Q: What does HSE06 on r²SCAN geometries give for an H atom (of a hydroxyl; nearest O at 0.990 and 1.66 Å; its O has Zn at 2.01 Å (which has 4 O), Ga at 2.09 Å (5 O), In at 2.25 Å (6 O)) at interstitial H (charge -1; as a hydroxyl; nearest metals Zn at 2.4 Å, Ga at 2.4 Å, Ga at 2.5 Å, Ga at 2.6 Å and In at 2.7 Å) in amorphous InGaZnO4 of low density (5.53 g/cm³) (remark: such values missed their lab check, which had only other elements; a learned potential made the glass; metals trap two of the electrons, and in HSE06 such forms are almost never as stable as charge +1; includes a lasting rearrangement of the glass)?
A: The quadrupole coupling C_Q of ²H is 0.209 MHz and the field-gradient asymmetry η is 0.05.